formula, symmetry, case, functional, remark, substitution energy E_sub [eV]
Mg3Ta6O11, P-3m1, "Se substituting for O (next to 4 Ta), 1 in 22", SevenNet-l3i5 (machine-learned potential), -, 5.49
TiHf4NbC6, P3m1, "O substituting for C (site 1 of 6), 1 in 24", MACE-MPA-0 (machine-learned potential), -, -3.87
CdIn4P4S, R3m, "point defect Ge_In (site 4 of 4), 1 out of 16", r2SCAN+D3(BJ)-ATM, -, 1.53
NaNb3O8, Pmmn, "Hf substituting for Nb (4-fold site), 1 in 12", r2SCAN+D3(BJ), -, 0.52
AgF6K, R-3m, "point defect Cd_Ag, 1 out of 4", LDA, doubtful: it includes the strain energy of another functional's geometry, -0.01
Sb3Te2, R-3m, "point defect I_Te, 1 out of 26", r2SCAN-L, doubtful: it includes the strain energy of another functional's geometry, -0.76
AlAs2In3P2, P3m1, "point defect Se_As (next to 4 In), 1 out of 8", r2SCAN, doubtful, 0.30
AlBaPd2, R-3m, "point defect Ga_Al, 1 out of 8", AM05, doubtful: it includes the strain energy of another functional's geometry, 0.05
Co4Ni3Pd3, Cm, "point defect Cu_Ni (next to 5 Co, 4 Ni and 3 Pd), 1 out of 9", PET-OMat-S (machine-learned potential), -, 0.13
Ni3RuSi4Y2, P-4m2, "point defect Mn_Ni (4-fold site), 1 out of 12", BEEF-vdW, doubtful: it includes the strain energy of another functional's geometry, 0.65
CdHgS2, I-42d, "Zn substituting for Cd, 1 in 8", HSE06, doubtful: it includes the strain energy of another functional's geometry, -0.29
Ag2Ba2Se3, P-1, "point defect Pb_Ag (site 2 of 2), 1 out of 8", SCAN+rVV10, doubtful: it includes the strain energy of another functional's geometry, 1.16
stannite Cu2CdSiTe4, I-42m, "Pt substituting for Cd, 1 in 4", r2SCAN+rVV10, doubtful: it includes the strain energy of another functional's geometry, 1.32
Ti2V5W5, P3m1, "point defect Mn_V (next to 2 Ti, 3 V and 9 W), 1 out of 15", PBEsol, -, -0.21
AgCaInY, F-43m, "point defect Ge_In, 1 out of 8", PBEsol, -, -0.70
B1 PbSe, -, "point defect Ni_Pb, 1 out of 16", r2SCAN, -, 1.78
C3Si2Ti, Imm2, "point defect Ga_Si, 1 out of 10", r2SCAN, -, 2.45
ordered PbS0.125Te0.875, P-1, "point defect In_Pb (site 2 of 4), 1 out of 16", AM05, doubtful: it includes the strain energy of another functional's geometry, 0.46
LaN2Zr, R-3m, "point defect Pb_Zr, 1 out of 7", PET-OMat-S (machine-learned potential), -, 5.71
chalcopyrite As2SiZn, I-42d, "point defect Ga_Si, 1 out of 8", r2SCAN, -, 0.14
wurtz-stannite Ag2CdS4Si, -, "point defect Bi_S (site 1 of 3), 1 out of 16", AM05, doubtful: it includes the strain energy of another functional's geometry, 2.36
BaIrNiSi2, I-4m2, "point defect Ag_Ir, 1 out of 5", PET-OMat-S (machine-learned potential), -, 2.12
MnTe, I-4m2, "point defect Se_Te, 1 out of 16", PET-OMat-S (machine-learned potential), doubtful, -0.53
GeNi2, P6_3/mmc, "point defect Au_Ni (14-fold site), 1 out of 24", MS-B86bl, doubtful: it includes the strain energy of another functional's geometry, 1.02
Re2SSeTe2, -, "point defect Po_S in a sheet, 1 out of 6", PET-MAD-S 1.6 (machine-learned potential), -, 1.52
TiTaAl4, Cmcm, "Sc substituting for Ti, 1 in 6", PET-MAD-S 1.6 (machine-learned potential), -, 0.08
BaO3Ti, C222_1, "point defect Mg_Ba (site 1 of 2), 1 out of 6", MACE-MPA-0 (machine-learned potential), -, 1.93
AlNi2V, P4/mmm, "point defect Pd_Ni, 1 out of 16", MACE-MPA-0 (machine-learned potential), -, -0.13
HfO8W2, P-3m1, "point defect Mo_W, 1 out of 6", r2SCAN, doubtful, 0.68
Ca5Ge3H, Fmmm, "Bi substituting for Ge (9-fold site), 1 in 12", LDA, -, -0.52
Ba4LaO12Ru3, C2/m, "point defect Mn_Ru (site 1 of 2), 1 out of 6", r2SCAN, -, -2.92
AgBaNaSe4Sn, I-4, "point defect Ca_Na, 1 out of 4", r2SCAN+SOC, doubtful: it includes the strain energy of another functional's geometry, -0.29